Relaxed structures from a DFT study of C on O's site in a stack of monoclinic HfO2(010) between TiN(001) electrodes with 7.5 more O per nm²

They can include metastable forms and reference structures, such as a clean host or a free molecule. Learned potentials proposed many of the starting structures, and made any amorphous part.

A periodic cell (CHf56N60O127Ti60), relaxed in HSE06:
304
Lattice="10.59 0 0 3.6134 10.0883 0 0.1705 -0.6816 30.7804" pbc="T T T"
Ti 1.629 4.257 0.056
Ti 3.909 5.943 0.075
Ti 12.736 8.458 0.077
Ti 3.287 1.742 0.193
N 10.094 4.877 0.245
N 8.288 7.262 0.182
N 1.224 2.153 0.345
N 3.59 3.85 0.319
N 5.977 5.511 0.252
N 12.433 6.382 0.289
N 10.722 8.861 0.288
N 9.614 0.35 0.364
N 5.302 1.423 0.38
N 7.542 3.112 0.369
N 4.278 7.98 0.373
N 6.557 9.698 0.38
Ti 10.001 4.735 2.108
Ti 8.33 7.239 2.106
N 7.396 0.915 2.241
Ti 9.461 0.492 2.271
Ti 5.347 1.307 2.334
Ti 1.169 2.197 2.335
Ti 7.671 2.991 2.286
N 12.092 4.282 2.277
N 8.024 5.155 2.313
Ti 5.987 5.578 2.331
N 3.908 5.942 2.31
Ti 12.42 6.35 2.348
N 12.753 8.463 2.342
Ti 10.678 8.926 2.291
N 0.93 0.045 2.394
N 3.266 1.752 2.366
N 9.748 2.608 2.402
N 5.631 3.446 2.399
Ti 3.657 3.866 2.409
N 10.352 6.789 2.413
N 6.304 7.611 2.395
Ti 4.228 8.025 2.391
N 8.635 9.305 2.388
Ti 6.598 9.657 2.352
Ti 12.057 4.272 4.426
Ti 0.893 0.09 4.482
N 9.44 0.484 4.459
Ti 7.389 0.906 4.472
N 5.337 1.33 4.483
Ti 3.294 1.724 4.46
N 1.21 2.166 4.457
Ti 9.717 2.634 4.452
N 7.702 3.034 4.482
Ti 5.679 3.437 4.489
N 3.574 3.849 4.465
N 10.06 4.695 4.455
Ti 8.042 5.108 4.485
N 5.98 5.518 4.47
Ti 3.9 5.951 4.474
N 12.411 6.384 4.472
Ti 10.349 6.795 4.459
N 8.331 7.207 4.489
Ti 6.333 7.629 4.517
N 4.227 8.053 4.478
Ti 12.712 8.466 4.454
N 10.688 8.868 4.461
Ti 8.673 9.268 4.491
N 6.59 9.736 4.485
N 3.257 1.768 6.547
N 12.086 4.291 6.549
N 8.039 5.112 6.529
Ti 4.143 8.036 6.535
N 12.76 8.456 6.542
N 8.643 9.295 6.54
N 0.922 0.061 6.577
Ti 9.432 0.505 6.607
Ti 1.203 2.244 6.59
N 9.755 2.596 6.554
N 5.638 3.438 6.602
Ti 3.572 3.877 6.552
Ti 5.97 5.551 6.594
N 3.893 5.96 6.637
Ti 12.405 6.325 6.611
N 10.367 6.748 6.632
Ti 6.632 9.707 6.608
N 7.381 0.899 6.703
Ti 5.316 1.322 6.671
Ti 7.713 2.974 6.651
N 6.298 7.621 6.665
Ti 10.72 8.912 6.654
Ti 10.061 4.663 6.833
Ti 8.389 7.169 6.833
N 9.477 0.389 8.562
N 5.16 1.465 8.579
N 1.243 2.204 8.563
N 3.522 3.922 8.571
N 4.21 8.052 8.626
N 10.848 8.793 8.575
N 6.579 9.751 8.598
N 7.668 3.042 8.653
N 5.956 5.519 8.655
N 12.415 6.392 8.692
N 8.292 7.024 8.692
Ti 0.899 0.07 8.751
N 10.104 4.637 8.755
Ti 5.656 3.442 8.863
Ti 3.891 5.96 8.862
Ti 6.174 7.646 8.881
Ti 7.501 0.776 8.979
Ti 3.126 1.999 9.134
Ti 12.844 8.378 9.219
Ti 10.435 6.915 9.255
Ti 12.119 4.198 9.441
Ti 9.652 2.643 9.502
Ti 7.982 5.139 9.558
Ti 4.656 -0.213 9.705
O 6.418 0.315 10.421
O 1.043 0.368 10.485
O 8.613 1.31 10.566
O 2.688 3.058 10.644
O 5.55 3.319 10.632
O 3.72 0.874 10.766
O 10.866 3.102 10.777
O 3.9 5.868 10.813
O 9.321 6.184 10.805
O 11.304 7.816 10.799
O 6.033 7.935 10.779
O 8.601 3.741 10.946
O 11.944 5.296 10.98
O 6.9 5.532 11.04
O 13.638 8.403 10.992
O 8.52 8.613 11.07
Hf 10.232 4.733 11.949
Hf 5.151 4.77 11.95
Hf 4.797 9.115 11.908
Hf 10.244 9.154 12.014
Hf 12.851 6.807 12.101
Hf 7.564 7.084 12.164
Hf 2.959 1.986 12.363
Hf 8.289 2.111 12.357
O 1.453 0.788 13.02
O 6.774 0.863 12.989
O 4.407 3.287 13.256
O 11.344 5.897 13.269
O 6.064 5.982 13.282
O 6.351 8.441 13.346
O 9.715 3.284 13.389
O 8.727 5.741 13.403
O 3.676 8.226 13.445
O 11.647 8.361 13.384
O 1.82 3.24 13.533
O 7.049 3.334 13.453
O 3.438 5.695 13.464
O 9.007 8.278 13.462
O 9.365 0.827 13.603
O 4.09 0.835 13.664
Hf 11.004 1.932 14.408
Hf 5.686 1.971 14.392
Hf 4.916 6.989 14.545
Hf 10.219 6.964 14.522
Hf 12.878 9.268 14.836
Hf 3.015 4.229 14.918
Hf 8.318 4.233 14.87
Hf 7.575 9.283 14.87
O 0.367 0.231 15.567
O 5.679 0.257 15.566
O 9.984 5.266 15.603
O 4.612 5.361 15.76
O 4.274 2.865 15.929
O 6.13 7.956 15.91
O 1.608 2.829 15.997
O 9.541 2.822 15.976
O 6.922 2.851 15.968
O 3.475 7.899 16.043
O 8.792 7.906 16.018
O 11.442 7.876 15.958
O 7.252 5.411 16.096
O 8.308 0.219 16.325
O 3.033 0.28 16.341
O 12.577 5.324 16.351
Hf 10.901 4.146 17.038
Hf 5.754 4.237 17.04
Hf 10.199 9.28 17.03
Hf 4.948 9.295 17.056
Hf 12.852 7.039 17.434
Hf 8.337 1.908 17.503
Hf 3.039 1.991 17.479
Hf 7.595 6.975 17.466
O 1.368 0.892 18.186
O 6.635 0.867 18.185
O 10.58 5.818 18.232
O 5.995 5.871 18.313
C 9.038 5.698 18.439
O 9.814 3.142 18.525
O 4.481 3.351 18.497
O 3.686 8.367 18.542
O 7.139 3.306 18.605
O 1.816 3.362 18.613
O 11.616 8.255 18.617
O 6.317 8.375 18.583
O 8.947 8.467 18.569
O 3.129 5.932 18.9
O 9.283 0.797 18.952
O 3.972 0.937 18.971
Hf 4.902 6.994 19.645
Hf 11.016 1.907 19.671
Hf 5.713 1.968 19.653
Hf 10.131 7.128 19.751
Hf 8.504 4.263 20.022
Hf 3.1 4.222 20.073
Hf 12.892 9.233 20.113
Hf 7.56 9.298 20.056
O 0.39 0.196 20.788
O 5.688 0.24 20.776
O 4.789 5.296 20.787
O 10.108 5.358 20.886
O 1.691 2.83 21.137
O 6.148 7.883 21.104
O 4.327 2.844 21.169
O 6.96 2.811 21.158
O 9.644 2.847 21.16
O 3.526 7.857 21.233
O 8.782 7.907 21.195
O 11.469 7.91 21.195
O 7.432 5.328 21.422
O 12.758 5.294 21.527
O 3.03 0.236 21.56
O 8.344 0.246 21.566
Hf 5.78 4.219 22.201
Hf 11.068 4.222 22.235
Hf 4.954 9.246 22.271
Hf 10.241 9.31 22.284
Hf 3.073 1.945 22.669
Hf 8.366 1.965 22.666
Hf 7.544 6.99 22.662
Hf 12.848 6.992 22.704
O 1.358 0.876 23.391
O 6.658 0.9 23.421
O 5.907 5.886 23.456
O 11.221 5.869 23.492
O 4.508 3.34 23.685
O 9.796 3.332 23.681
O 6.354 8.379 23.727
O 8.991 8.387 23.74
O 1.846 3.307 23.781
O 7.133 3.335 23.773
O 3.698 8.38 23.799
O 11.638 8.381 23.785
O 8.591 5.908 24.015
O 3.29 5.91 24.075
O 4.007 0.91 24.157
O 9.276 0.892 24.164
Hf 10.987 1.945 24.843
Hf 10.223 7.004 24.83
Hf 5.695 1.979 24.874
Hf 4.932 7.007 24.854
Hf 3.074 4.215 25.187
Hf 8.351 4.256 25.186
Hf 7.565 9.294 25.306
Hf 12.872 9.267 25.338
O 5.587 0.307 26.115
O 10.864 0.313 26.064
O 6.156 7.997 26.203
O 6.926 2.867 26.345
O 4.323 3 26.298
O 9.564 2.953 26.254
O 4.522 5.536 26.309
O 9.837 5.489 26.284
O 8.842 7.933 26.319
O 11.501 7.889 26.263
O 1.645 2.787 26.354
O 12.496 5.235 26.442
O 7.222 5.334 26.433
O 3.562 7.952 26.483
O 8.176 0.274 26.744
O 2.914 0.356 26.701
Hf 10.269 9.114 27.357
Hf 5.02 9.255 27.367
Hf 11.005 4.144 27.546
Hf 5.727 4.402 27.62
Hf 8.331 2.073 27.707
Hf 3.188 2.107 27.818
Hf 2.831 6.444 27.769
Hf 8.329 6.491 27.766
O 10.057 2.607 28.644
O 4.936 2.816 28.745
O 11.665 5.69 28.68
O 6.622 5.923 28.737
O 9.959 7.48 28.77
O 1.944 3.288 28.935
O 7.272 3.408 28.922
O 9.247 5.038 28.901
O 4.071 5.348 28.927
O 7.697 8.12 28.941
O 0.636 0.259 28.967
O 13.016 7.895 29.093
O 5.283 8.165 29.081
O 6.341 -0.18 29.157
O 3.315 0.763 29.238
O 8.533 0.828 29.306
Ti 10.292 1.354 30.023
Ti 10.58 6.081 30.157
Ti 8.912 8.577 30.215
Ti 6.441 7.024 30.276
Ti 5.718 2.842 30.516
Ti 8.131 4.31 30.461
Ti 4.842 9.222 30.592
Ti 7.451 0.351 30.741

A periodic cell (CHf56N60O127Ti60, net moment 1 μB), relaxed in HSE06:
304
Lattice="10.59 0 0 3.6134 10.0883 0 0.1705 -0.6816 30.7804" pbc="T T T"
Ti 1.632 4.26 0.036
Ti 3.906 5.938 0.053
Ti 12.741 8.455 0.072
Ti 3.296 1.75 0.184
N 10.097 4.884 0.247
N 8.279 7.261 0.183
N 1.225 2.16 0.35
N 3.594 3.852 0.321
N 5.98 5.515 0.251
N 12.439 6.378 0.293
N 10.725 8.867 0.291
N 9.627 0.34 0.367
N 5.304 1.431 0.382
N 7.545 3.111 0.371
N 4.282 7.975 0.375
N 6.562 9.698 0.38
Ti 10.009 4.738 2.102
Ti 8.332 7.237 2.104
N 7.4 0.914 2.241
Ti 9.458 0.485 2.274
Ti 5.355 1.313 2.337
Ti 1.172 2.199 2.316
Ti 7.677 2.996 2.275
N 12.094 4.279 2.283
N 8.028 5.154 2.313
Ti 5.989 5.571 2.325
N 3.912 5.941 2.315
Ti 12.423 6.359 2.345
N 12.756 8.463 2.34
Ti 10.681 8.921 2.283
Ti 6.601 9.655 2.334
N 0.937 0.046 2.403
N 3.266 1.754 2.371
N 9.752 2.608 2.405
N 5.635 3.449 2.398
Ti 3.657 3.873 2.403
N 10.354 6.792 2.413
N 6.308 7.614 2.4
Ti 4.233 8.021 2.384
N 8.638 9.306 2.391
Ti 12.065 4.289 4.429
Ti 0.897 0.088 4.48
N 9.445 0.485 4.46
Ti 7.392 0.909 4.472
N 5.339 1.331 4.483
Ti 3.297 1.723 4.461
N 1.213 2.168 4.456
Ti 9.722 2.64 4.451
N 7.707 3.033 4.482
Ti 5.682 3.445 4.486
N 3.577 3.851 4.462
N 10.063 4.696 4.453
Ti 8.049 5.108 4.482
N 5.983 5.522 4.471
Ti 3.904 5.954 4.47
N 12.414 6.383 4.472
Ti 10.349 6.794 4.46
N 8.334 7.208 4.486
Ti 6.332 7.621 4.511
N 4.23 8.053 4.479
Ti 12.717 8.454 4.455
N 10.691 8.872 4.461
Ti 8.675 9.268 4.492
N 6.594 9.736 4.486
N 3.256 1.771 6.539
N 9.76 2.599 6.55
N 12.088 4.29 6.541
N 8.043 5.112 6.529
Ti 4.151 8.03 6.54
N 12.762 8.456 6.545
N 8.646 9.296 6.537
N 0.928 0.063 6.572
Ti 9.431 0.502 6.605
Ti 1.206 2.251 6.609
N 5.642 3.442 6.602
Ti 3.575 3.883 6.558
Ti 5.974 5.544 6.6
N 3.895 5.963 6.625
Ti 12.408 6.334 6.615
N 10.369 6.751 6.628
Ti 6.633 9.709 6.627
N 7.385 0.901 6.702
Ti 5.326 1.33 6.67
Ti 7.716 2.984 6.661
N 6.303 7.625 6.655
Ti 10.72 8.908 6.669
Ti 10.065 4.668 6.843
Ti 8.388 7.168 6.842
N 9.481 0.387 8.562
N 5.153 1.479 8.576
N 1.246 2.207 8.562
N 3.525 3.93 8.566
N 5.957 5.527 8.644
N 4.214 8.053 8.619
N 10.854 8.792 8.572
N 6.584 9.743 8.591
N 7.672 3.038 8.653
N 12.417 6.388 8.692
N 8.299 7.02 8.695
Ti 0.898 0.065 8.759
N 10.12 4.642 8.76
Ti 5.657 3.447 8.872
Ti 3.899 5.967 8.889
Ti 6.176 7.648 8.907
Ti 7.515 0.794 8.986
Ti 3.124 2.018 9.142
Ti 12.844 8.38 9.223
Ti 10.434 6.92 9.269
Ti 9.666 2.655 9.527
Ti 12.123 4.234 9.465
Ti 7.988 5.145 9.589
Ti 4.664 -0.203 9.713
O 6.425 0.319 10.41
O 1.053 0.376 10.48
O 8.62 1.328 10.57
O 2.695 3.068 10.642
O 5.554 3.345 10.629
O 3.72 0.883 10.758
O 10.877 3.119 10.789
O 3.919 5.879 10.784
O 9.329 6.189 10.814
O 11.3 7.828 10.795
O 6.032 7.946 10.771
O 8.614 3.754 10.951
O 11.952 5.316 10.994
O 6.905 5.547 11.038
O 13.637 8.416 10.975
O 8.523 8.62 11.061
Hf 4.797 9.127 11.924
Hf 10.243 4.748 11.981
Hf 5.142 4.79 11.976
Hf 10.243 9.166 12.026
Hf 12.839 6.853 12.139
Hf 7.571 7.095 12.189
Hf 2.953 1.981 12.369
Hf 8.293 2.121 12.38
O 1.443 0.791 13.018
O 6.769 0.877 12.974
O 4.416 3.278 13.238
O 11.343 5.915 13.291
O 6.07 6.019 13.267
O 6.353 8.468 13.324
O 9.722 3.301 13.401
O 3.455 5.678 13.393
O 8.731 5.745 13.422
O 3.655 8.218 13.414
O 11.653 8.377 13.37
O 1.813 3.239 13.513
O 7.061 3.349 13.467
O 9.008 8.282 13.453
O 9.359 0.843 13.612
O 4.086 0.848 13.665
Hf 10.996 1.948 14.432
Hf 5.694 1.98 14.411
Hf 4.89 7.004 14.551
Hf 10.209 6.984 14.559
Hf 3.048 4.206 14.884
Hf 8.34 4.235 14.911
Hf 7.575 9.302 14.877
Hf 12.868 9.273 14.873
O 5.688 0.26 15.546
O 0.366 0.231 15.553
O 4.694 5.294 15.621
O 9.985 5.31 15.682
O 4.292 2.843 15.935
O 11.442 7.91 15.941
O 6.1 7.982 15.875
O 1.636 2.839 15.99
O 9.581 2.842 15.985
O 6.947 2.862 15.964
O 3.466 7.888 16.025
O 8.781 7.913 16.009
O 7.323 5.395 16.181
O 8.322 0.258 16.33
O 12.675 5.333 16.255
O 3.03 0.27 16.352
Hf 11.014 4.211 17.067
Hf 5.74 4.254 17.05
Hf 4.906 9.293 17.06
Hf 10.206 9.29 17.056
Hf 3.039 1.974 17.485
Hf 8.329 1.955 17.497
Hf 12.797 7.001 17.504
Hf 7.493 7.057 17.463
O 1.319 0.921 18.149
O 5.697 6.009 18.09
O 6.615 0.904 18.156
O 11.121 5.917 18.194
O 9.774 3.304 18.533
O 4.465 3.352 18.499
O 3.641 8.389 18.543
O 8.942 8.499 18.541
O 7.097 3.303 18.619
O 1.825 3.354 18.617
O 6.277 8.424 18.59
O 11.595 8.385 18.587
C 8.425 5.881 18.881
O 3.954 0.931 18.989
O 9.259 0.887 18.98
O 3.131 5.949 18.973
Hf 5.694 1.96 19.647
Hf 4.875 7.004 19.634
Hf 10.137 6.961 19.631
Hf 10.992 1.941 19.664
Hf 3.113 4.222 20.079
Hf 8.423 4.186 20.113
Hf 12.869 9.245 20.084
Hf 7.596 9.259 20.057
O 0.41 0.199 20.745
O 5.694 0.24 20.771
O 4.851 5.278 20.76
O 10.16 5.264 20.841
O 1.707 2.818 21.133
O 6.165 7.862 21.11
O 4.334 2.84 21.186
O 6.964 2.804 21.165
O 9.677 2.765 21.224
O 3.52 7.873 21.23
O 8.809 7.89 21.214
O 11.469 7.876 21.162
O 3.048 0.213 21.572
O 8.342 0.222 21.575
O 2.21 5.26 21.575
O 7.476 5.266 21.569
Hf 5.772 4.218 22.227
Hf 11.078 4.192 22.242
Hf 4.95 9.248 22.24
Hf 10.238 9.257 22.24
Hf 3.072 1.927 22.656
Hf 8.359 1.925 22.68
Hf 7.55 7.002 22.662
Hf 12.833 6.995 22.677
O 1.341 0.872 23.375
O 6.642 0.867 23.414
O 5.884 5.886 23.473
O 11.201 5.861 23.48
O 4.504 3.332 23.703
O 9.793 3.332 23.712
O 6.341 8.38 23.736
O 1.848 3.287 23.796
O 7.125 3.304 23.794
O 3.688 8.384 23.793
O 8.986 8.383 23.753
O 11.628 8.367 23.787
O 3.269 5.922 24.094
O 8.577 5.918 24.056
O 3.994 0.907 24.173
O 9.271 0.882 24.183
Hf 10.99 1.93 24.839
Hf 4.922 7.016 24.842
Hf 10.223 6.994 24.823
Hf 5.697 1.948 24.86
Hf 3.079 4.214 25.171
Hf 8.355 4.241 25.173
Hf 12.872 9.248 25.327
Hf 7.567 9.275 25.295
O 5.588 0.293 26.121
O 10.867 0.298 26.063
O 6.158 7.985 26.21
O 9.56 2.941 26.27
O 4.322 3.007 26.31
O 4.513 5.541 26.323
O 9.836 5.479 26.301
O 8.844 7.922 26.326
O 11.505 7.874 26.272
O 1.637 2.768 26.368
O 6.913 2.849 26.36
O 12.49 5.214 26.445
O 7.221 5.31 26.438
O 3.559 7.948 26.487
O 2.917 0.346 26.706
O 8.178 0.262 26.751
Hf 10.27 9.103 27.351
Hf 5.022 9.245 27.357
Hf 10.998 4.13 27.532
Hf 5.723 4.375 27.589
Hf 8.323 2.061 27.703
Hf 2.828 6.435 27.747
Hf 3.184 2.096 27.801
Hf 8.323 6.476 27.75
O 10.047 2.604 28.66
O 4.932 2.805 28.748
O 11.662 5.675 28.682
O 6.612 5.911 28.732
O 9.953 7.468 28.777
O 1.944 3.275 28.942
O 7.265 3.398 28.933
O 9.238 5.033 28.909
O 4.056 5.344 28.934
O 7.691 8.107 28.937
O 0.642 0.253 28.967
O 13.013 7.879 29.094
O 5.283 8.159 29.082
O 6.336 -0.194 29.16
O 3.315 0.759 29.242
O 8.53 0.817 29.313
Ti 10.29 1.341 30.014
Ti 10.579 6.077 30.138
Ti 8.901 8.565 30.205
Ti 6.442 6.995 30.262
Ti 5.726 2.844 30.502
Ti 8.136 4.305 30.457
Ti 4.851 9.21 30.583
Ti 7.443 0.337 30.738

A periodic cell (CHf56N60O127Ti60, net moment 0.5 μB), relaxed in HSE06:
304
Lattice="10.59 0 0 3.6134 10.0883 0 0.1705 -0.6816 30.7804" pbc="T T T"
Ti 1.632 4.259 0.037
Ti 3.907 5.937 0.053
Ti 12.745 8.456 0.072
Ti 3.299 1.751 0.185
N 10.099 4.885 0.247
N 8.279 7.261 0.183
N 3.595 3.851 0.321
N 5.981 5.516 0.251
N 12.441 6.376 0.294
N 10.726 8.866 0.291
N 9.632 0.338 0.367
N 5.304 1.429 0.382
N 1.225 2.16 0.35
N 7.545 3.112 0.371
N 4.283 7.974 0.375
N 6.566 9.696 0.38
Ti 10.011 4.736 2.102
Ti 8.333 7.237 2.105
N 7.4 0.914 2.241
Ti 9.458 0.484 2.277
Ti 5.357 1.313 2.341
Ti 1.174 2.196 2.314
Ti 7.677 2.998 2.272
N 12.095 4.278 2.284
N 8.029 5.152 2.312
Ti 5.99 5.569 2.325
N 3.913 5.941 2.316
Ti 12.424 6.361 2.345
N 12.756 8.463 2.34
Ti 10.681 8.919 2.279
Ti 6.602 9.656 2.333
N 0.94 0.045 2.402
N 3.266 1.754 2.371
N 9.753 2.609 2.406
N 5.636 3.449 2.396
Ti 3.656 3.874 2.403
N 10.356 6.792 2.413
N 6.31 7.614 2.401
Ti 4.236 8.021 2.384
N 8.639 9.304 2.392
Ti 12.066 4.289 4.43
Ti 0.898 0.086 4.481
N 9.447 0.484 4.459
Ti 7.393 0.91 4.471
N 5.339 1.33 4.484
Ti 3.298 1.723 4.461
N 1.214 2.168 4.456
Ti 9.723 2.639 4.45
N 7.708 3.031 4.482
Ti 5.681 3.444 4.486
N 3.578 3.851 4.463
N 10.064 4.696 4.455
Ti 8.05 5.107 4.483
N 5.984 5.522 4.471
Ti 3.905 5.954 4.471
N 12.415 6.381 4.472
Ti 10.349 6.793 4.46
N 8.335 7.207 4.486
Ti 6.333 7.621 4.511
N 4.231 8.053 4.479
Ti 12.719 8.453 4.456
N 10.692 8.872 4.461
Ti 8.676 9.268 4.493
N 6.596 9.734 4.486
N 3.255 1.771 6.539
N 9.76 2.599 6.549
N 12.089 4.288 6.54
N 8.044 5.111 6.529
Ti 4.154 8.029 6.54
N 12.763 8.455 6.546
N 8.647 9.294 6.537
N 0.93 0.062 6.572
Ti 9.43 0.5 6.602
Ti 1.207 2.249 6.611
N 5.643 3.441 6.602
Ti 3.574 3.881 6.558
Ti 5.975 5.541 6.601
N 3.896 5.962 6.625
Ti 12.409 6.335 6.615
N 10.37 6.751 6.629
Ti 6.634 9.71 6.629
N 7.386 0.9 6.702
Ti 5.328 1.331 6.667
Ti 7.718 2.985 6.664
N 6.304 7.625 6.655
Ti 10.721 8.905 6.674
Ti 10.066 4.666 6.841
Ti 8.387 7.167 6.842
N 9.482 0.387 8.562
N 5.15 1.48 8.575
N 1.244 2.208 8.563
N 3.526 3.93 8.567
N 5.956 5.527 8.644
N 4.215 8.052 8.62
N 10.855 8.791 8.572
N 6.585 9.741 8.592
N 7.673 3.034 8.654
N 12.418 6.386 8.694
N 8.3 7.018 8.695
Ti 0.896 0.063 8.759
N 10.122 4.641 8.761
Ti 5.655 3.445 8.872
Ti 3.901 5.967 8.89
Ti 6.177 7.647 8.908
Ti 7.521 0.798 8.986
Ti 3.124 2.016 9.143
Ti 12.845 8.379 9.223
Ti 10.435 6.917 9.27
Ti 9.673 2.654 9.528
Ti 12.125 4.235 9.466
Ti 7.991 5.143 9.591
Ti 4.666 -0.202 9.713
O 6.427 0.319 10.408
O 1.055 0.376 10.48
O 8.623 1.329 10.571
O 2.696 3.068 10.642
O 5.556 3.344 10.63
O 3.721 0.883 10.758
O 10.879 3.116 10.793
O 3.92 5.879 10.784
O 9.331 6.188 10.815
O 11.301 7.827 10.797
O 6.034 7.945 10.771
O 8.616 3.755 10.952
O 11.953 5.315 10.995
O 6.907 5.547 11.038
O 13.638 8.417 10.975
O 8.524 8.621 11.061
Hf 4.799 9.127 11.925
Hf 10.244 4.748 11.982
Hf 5.144 4.789 11.976
Hf 10.245 9.166 12.025
Hf 12.841 6.853 12.139
Hf 7.573 7.095 12.19
Hf 2.954 1.981 12.37
Hf 8.294 2.121 12.38
O 1.444 0.791 13.019
O 6.77 0.878 12.974
O 4.417 3.278 13.238
O 11.345 5.916 13.292
O 6.071 6.019 13.267
O 6.355 8.468 13.324
O 9.723 3.301 13.403
O 3.456 5.679 13.394
O 8.733 5.746 13.424
O 3.656 8.218 13.415
O 11.654 8.377 13.371
O 1.814 3.239 13.514
O 7.062 3.35 13.468
O 9.009 8.283 13.453
O 9.36 0.844 13.613
O 4.087 0.848 13.665
Hf 10.998 1.948 14.433
Hf 5.696 1.98 14.412
Hf 4.892 7.004 14.551
Hf 10.211 6.984 14.559
Hf 3.051 4.205 14.884
Hf 8.342 4.235 14.912
Hf 7.577 9.302 14.877
Hf 12.87 9.273 14.873
O 5.69 0.26 15.546
O 0.368 0.231 15.554
O 4.697 5.293 15.62
O 9.988 5.31 15.682
O 4.294 2.843 15.936
O 11.444 7.91 15.942
O 6.103 7.982 15.875
O 1.638 2.84 15.991
O 9.583 2.842 15.986
O 6.948 2.862 15.964
O 3.468 7.887 16.025
O 8.783 7.913 16.009
O 7.328 5.394 16.186
O 8.323 0.258 16.33
O 12.678 5.332 16.256
O 3.031 0.27 16.352
Hf 11.016 4.211 17.067
Hf 5.742 4.255 17.051
Hf 4.908 9.293 17.061
Hf 10.208 9.29 17.057
Hf 3.041 1.974 17.485
Hf 8.331 1.955 17.497
Hf 12.8 7.001 17.504
Hf 7.494 7.058 17.465
O 1.321 0.921 18.15
O 5.696 6.011 18.086
O 6.617 0.905 18.157
O 11.125 5.917 18.194
O 9.776 3.305 18.533
O 4.468 3.353 18.499
O 3.643 8.389 18.543
O 8.944 8.499 18.541
O 7.1 3.304 18.619
O 1.827 3.354 18.618
O 6.279 8.424 18.59
O 11.597 8.386 18.587
C 8.423 5.885 18.887
O 3.956 0.931 18.989
O 9.261 0.887 18.98
O 3.133 5.95 18.974
Hf 5.696 1.96 19.647
Hf 4.877 7.004 19.634
Hf 10.14 6.961 19.631
Hf 10.994 1.941 19.664
Hf 3.115 4.222 20.08
Hf 8.424 4.187 20.113
Hf 12.871 9.245 20.084
Hf 7.598 9.259 20.058
O 0.412 0.2 20.746
O 5.695 0.24 20.771
O 4.854 5.278 20.759
O 10.163 5.264 20.841
O 1.708 2.818 21.133
O 6.167 7.862 21.11
O 4.335 2.841 21.186
O 6.966 2.804 21.165
O 9.679 2.766 21.224
O 3.522 7.874 21.23
O 8.811 7.89 21.214
O 11.472 7.876 21.162
O 3.05 0.214 21.571
O 8.344 0.222 21.574
O 2.213 5.26 21.575
O 7.479 5.265 21.57
Hf 5.774 4.218 22.227
Hf 11.081 4.192 22.242
Hf 4.952 9.248 22.24
Hf 10.24 9.257 22.24
Hf 3.074 1.927 22.656
Hf 8.362 1.926 22.68
Hf 7.552 7.002 22.662
Hf 12.835 6.995 22.677
O 1.343 0.872 23.375
O 6.645 0.867 23.414
O 5.886 5.887 23.472
O 11.204 5.862 23.479
O 4.507 3.332 23.703
O 9.795 3.332 23.712
O 6.343 8.38 23.736
O 1.85 3.287 23.796
O 7.127 3.304 23.794
O 3.691 8.384 23.793
O 8.988 8.383 23.752
O 11.63 8.367 23.787
O 3.271 5.922 24.094
O 8.579 5.918 24.056
O 3.996 0.907 24.173
O 9.273 0.882 24.183
Hf 10.992 1.93 24.839
Hf 4.924 7.016 24.841
Hf 10.225 6.994 24.823
Hf 5.699 1.948 24.86
Hf 3.081 4.214 25.171
Hf 8.357 4.241 25.172
Hf 12.874 9.248 25.327
Hf 7.569 9.275 25.295
O 5.59 0.292 26.121
O 10.87 0.298 26.063
O 6.161 7.985 26.21
O 9.562 2.941 26.27
O 4.324 3.006 26.31
O 4.515 5.54 26.323
O 9.838 5.478 26.3
O 8.846 7.922 26.326
O 11.508 7.873 26.272
O 1.639 2.767 26.368
O 6.915 2.848 26.36
O 12.492 5.213 26.445
O 7.223 5.31 26.437
O 3.561 7.948 26.486
O 2.92 0.346 26.706
O 8.18 0.262 26.75
Hf 10.273 9.103 27.351
Hf 5.024 9.245 27.357
Hf 11 4.129 27.533
Hf 5.725 4.374 27.588
Hf 8.325 2.06 27.703
Hf 2.83 6.435 27.747
Hf 8.324 6.476 27.749
Hf 3.186 2.096 27.802
O 10.049 2.602 28.661
O 4.934 2.805 28.748
O 11.663 5.675 28.682
O 6.614 5.911 28.731
O 9.954 7.467 28.776
O 1.945 3.275 28.942
O 7.268 3.399 28.931
O 9.239 5.033 28.909
O 4.058 5.343 28.934
O 7.692 8.108 28.934
O 0.644 0.253 28.967
O 13.014 7.879 29.094
O 5.285 8.158 29.083
O 6.335 -0.195 29.159
O 3.315 0.759 29.243
O 8.529 0.816 29.314
Ti 10.29 1.339 30.015
Ti 10.58 6.079 30.137
Ti 8.898 8.566 30.204
Ti 6.443 6.993 30.261
Ti 5.726 2.844 30.504
Ti 8.136 4.307 30.456
Ti 4.853 9.21 30.584
Ti 7.44 0.337 30.74
